{"compound": "Zn-substituted SiGe (F-43m, 3.12% Zn occupancy on the Si site, 7.3×10²⁰ cm⁻³)", "system": "ordered alloy, periodic array of neutral dopants, at the undoped r2SCAN lattice, no spin-orbit coupling", "method": "TASK on r2SCAN geometries", "remark": "the same calculation in HSE06 missed its lab check", "theoretical change in Eg on adding as many holes to the undoped host in jellium [eV]": 0.035, "optical mass of the pristine host at the same hole density with compensating jellium [m₀]": 0.323, "unscreened plasma energy Ep of the host crystal with the same hole density compensated by jellium instead of dopant ions [eV]": 2.50}
{"compound": "BAs (F-43m) with Sn on 3.12% of the B sites (1.1×10²¹ cm⁻³)", "system": "periodic array of neutral dopants, at the undoped r2SCAN lattice, no spin-orbit coupling", "method": "HSE06 on r2SCAN geometries", "remark": "this method missed its lab check", "theoretical ΔEg (undoped host, same electron density, jellium background) [eV]": -0.030, "m*e,opt of the undoped host at matched carrier density with jellium compensation [m₀]": 0.366, "bare free-carrier plasmon energy of the impurity-free host with the same number of added electrons in jellium [eV]": 2.07}
{"compound": "AlAs (F-43m) with a substitutional tin concentration of 1.4×10²¹ cm⁻³ (6.25% of the aluminum sublattice)", "system": "periodic array of neutral dopants, at the undoped r2SCAN lattice, no spin-orbit coupling", "method": "r2SCAN", "remark": "the same calculation in HSE06 missed its lab check", "theoretical ΔEg (undoped host, same electron density, jellium background) [eV]": -0.020, "m*e,opt of the undoped host at matched carrier density with jellium compensation [m₀]": 0.438, "bare free-carrier plasmon energy of the impurity-free host with the same number of added electrons in jellium [eV]": 2.07}
{"compound": "Sb-doped In2O3 (Ia-3, 4.8×10²⁰ cm⁻³, 1.56% of In sites substituted)", "system": "periodic array of neutral dopants, site beside 6 O, at the undoped r2SCAN lattice, no spin-orbit coupling", "method": "LAK on r2SCAN geometries", "remark": "the same calculation in HSE06 missed its lab check", "theoretical ΔEg (undoped host, same electron density, jellium background) [eV]": -0.005, "absorption-edge upshift ΔE (undoped host + jellium, same electron concentration n) [eV]": 1.180, "m*e,opt of the undoped host at matched carrier density with jellium compensation [m₀]": 0.392, "bare free-carrier plasmon energy of the impurity-free host with the same number of added electrons in jellium [eV]": 1.83}
{"compound": "ZnO (P63mc) at a doping level of 1.2×10²¹ cm⁻³ (2.78% substitution of Zn by P)", "system": "periodic array of neutral dopants, at the undoped r2SCAN lattice, site symmetry m, no spin-orbit coupling", "method": "TASK on r2SCAN geometries", "remark": "the same calculation in HSE06 missed its lab check; another form is close in energy, and other methods may prefer it", "theoretical ΔEg (undoped host, same electron density, jellium background) [eV]": -0.068, "absorption-edge upshift ΔE (undoped host + jellium, same electron concentration n) [eV]": 1.225, "m*e,opt of the undoped host at matched carrier density with jellium compensation [m₀]": 0.458, "bare free-carrier plasmon energy of the impurity-free host with the same number of added electrons in jellium [eV]": 1.88}
{"compound": "InN (P63mc) with O on 6.25% of the N sites (2.0×10²¹ cm⁻³)", "system": "periodic array of neutral dopants, at the undoped r2SCAN lattice, no spin-orbit coupling", "method": "LAK on r2SCAN geometries", "remark": "the same calculation in HSE06 missed its lab check", "theoretical ΔEg (undoped host, same electron density, jellium background) [eV]": -0.041, "absorption-edge upshift ΔE (undoped host + jellium, same electron concentration n) [eV]": 2.250, "m*e,opt of the undoped host at matched carrier density with jellium compensation [m₀]": 0.556, "bare free-carrier plasmon energy of the impurity-free host with the same number of added electrons in jellium [eV]": 2.23}
{"compound": "I-substituted ZnTe (F-43m, 1.56% I occupancy on the Te site, 2.8×10²⁰ cm⁻³)", "system": "periodic array of neutral dopants, at the undoped r2SCAN+rVV10 lattice, no spin-orbit coupling", "method": "TASK on r2SCAN geometries", "remark": "the same calculation in HSE06 missed its lab check", "theoretical ΔEg (undoped host, same electron density, jellium background) [eV]": -0.006}
{"compound": "Cd-substituted InSb (F-43m, 3.12% Cd occupancy on the In site, 4.5×10²⁰ cm⁻³)", "system": "periodic array of neutral dopants, at the undoped r2SCAN+rVV10 lattice, no spin-orbit coupling", "method": "LAK on r2SCAN geometries", "remark": "the same calculation in HSE06 missed its lab check", "theoretical change in Eg on adding as many holes to the undoped host in jellium [eV]": -0.002, "blue shift of the absorption edge of the undoped host at the same hole concentration in jellium [eV]": 0.397, "optical mass of the pristine host at the same hole density with compensating jellium [m₀]": 0.381, "unscreened plasma energy Ep of the host crystal with the same hole density compensated by jellium instead of dopant ions [eV]": 1.28}
{"compound": "Si-doped InAlP2 (P-4m2, 1.4×10²¹ cm⁻³, 12.5% of Al sites substituted)", "system": "ordered alloy, periodic array of neutral dopants, at the undoped r2SCAN lattice, no spin-orbit coupling", "method": "LAK on r2SCAN geometries", "remark": "the same calculation in HSE06 missed its lab check", "theoretical ΔEg (undoped host, same electron density, jellium background) [eV]": 0.000}
{"compound": "MgZnO2 (Pmc21) with Al on 6.25% of the Zn sites (1.3×10²¹ cm⁻³)", "system": "ordered alloy, periodic array of neutral dopants, at the undoped r2SCAN lattice, no spin-orbit coupling", "method": "TASK on r2SCAN geometries", "remark": "the same calculation in HSE06 missed its lab check", "theoretical ΔEg (undoped host, same electron density, jellium background) [eV]": -0.095, "absorption-edge upshift ΔE (undoped host + jellium, same electron concentration n) [eV]": 0.948, "m*e,opt of the undoped host at matched carrier density with jellium compensation [m₀]": 0.512, "bare free-carrier plasmon energy of the impurity-free host with the same number of added electrons in jellium [eV]": 1.89}
{"compound": "Si3Ge (P-4m2) with Tl on 12.5% of the Ge sites (1.5×10²¹ cm⁻³)", "system": "ordered alloy, periodic array of neutral dopants, at the undoped r2SCAN lattice, no spin-orbit coupling", "method": "r2SCAN", "remark": "the same calculation in HSE06 missed its lab check", "theoretical change in Eg on adding as many holes to the undoped host in jellium [eV]": 0.032, "optical mass of the pristine host at the same hole density with compensating jellium [m₀]": 0.376, "unscreened plasma energy Ep of the host crystal with the same hole density compensated by jellium instead of dopant ions [eV]": 2.35}
{"compound": "InN (P63mc) with Ge on 1.39% of the In sites (4.5×10²⁰ cm⁻³)", "system": "periodic array of neutral dopants, at the undoped r2SCAN lattice, no spin-orbit coupling", "method": "LAK on r2SCAN geometries", "remark": "the same calculation in HSE06 missed its lab check", "theoretical ΔEg (undoped host, same electron density, jellium background) [eV]": -0.009, "absorption-edge upshift ΔE (undoped host + jellium, same electron concentration n) [eV]": 1.274, "m*e,opt of the undoped host at matched carrier density with jellium compensation [m₀]": 0.325, "bare free-carrier plasmon energy of the impurity-free host with the same number of added electrons in jellium [eV]": 1.37}
{"compound": "ZnO (P63mc) with Ce on 2.08% of the Zn sites (8.8×10²⁰ cm⁻³)", "system": "periodic array of neutral dopants, at the undoped r2SCAN lattice, site symmetry m, no spin-orbit coupling", "method": "r2SCAN", "remark": "the same calculation in HSE06 missed its lab check; another form is close in energy, and other methods may prefer it; the relaxation didn't fully converge", "theoretical ΔEg (undoped host, same electron density, jellium background) [eV]": -0.018, "absorption-edge upshift ΔE (undoped host + jellium, same electron concentration n) [eV]": 1.162, "m*e,opt of the undoped host at matched carrier density with jellium compensation [m₀]": 0.437, "bare free-carrier plasmon energy of the impurity-free host with the same number of added electrons in jellium [eV]": 1.67}
{"compound": "Al-substituted ZnTe (F-43m, 3.12% Al occupancy on the Zn site, 5.6×10²⁰ cm⁻³)", "system": "periodic array of neutral dopants, at the undoped r2SCAN+rVV10 lattice, no spin-orbit coupling", "method": "HSE06 on r2SCAN geometries", "remark": "this method missed its lab check", "theoretical ΔEg (undoped host, same electron density, jellium background) [eV]": -0.017}
{"compound": "Si3Ge:Te (P-4m2, [Te] = 3.8×10²⁰ cm⁻³, 3.12% of Ge sites)", "system": "ordered alloy, periodic array of neutral dopants, at the undoped r2SCAN lattice, no spin-orbit coupling", "method": "TASK on r2SCAN geometries", "remark": "the same calculation in HSE06 missed its lab check", "theoretical ΔEg (undoped host, same electron density, jellium background) [eV]": -0.025}
{"compound": "BP (F-43m) with a substitutional tin concentration of 1.3×10²¹ cm⁻³ (3.12% of the boron sublattice)", "system": "periodic array of neutral dopants, at the undoped r2SCAN lattice, no spin-orbit coupling", "method": "LAK on r2SCAN geometries", "remark": "the same calculation in HSE06 missed its lab check", "theoretical ΔEg (undoped host, same electron density, jellium background) [eV]": -0.011, "m*e,opt of the undoped host at matched carrier density with jellium compensation [m₀]": 0.416, "bare free-carrier plasmon energy of the impurity-free host with the same number of added electrons in jellium [eV]": 2.11}